DFT results

Calculations on GaN, doped with 10^18 cm⁻³ Mg, grown at 1050 °C with anion share 1 with r2SCAN yield a Fermi level at 300 K of 0.171 eV.